{"compound": "zinc-blende gallium arsenide", "system": "interstitial iridium, charge +2, spin 1/2, about Cs symmetry, nucleus: As with 1 Ir at 2.42 Å and 3 Ga at 2.47 to 2.51 Å, 2.42 Å from the atom with the most spin, mean of 2 alike", "method": "PBEsol on HSE06 geometries", "remark": "rough, as it's sensitive to the k-mesh; the isotropic part lacks core polarization; in a test radical the isotropic part was over 25% off the all-electron value", "isotropic part of the ⁷⁵As hyperfine interaction [MHz]": 7.71, "axial hyperfine interaction parameter b for ⁷⁵As (where A∥ = a + 2b) [MHz]": 13.4}